First-principles data

Calculations on hexagonal TiPdGe (space group P-62m) (uniaxial [11-20] strain of -0.5%) with N12 yield a density of states within about 0.2 eV of the Fermi energy of 0.509 states/eV per atom, a strain energy per atom of 0.274 meV atom⁻¹ and a σ_uniaxial (tensile > 0) of -0.838 GPa.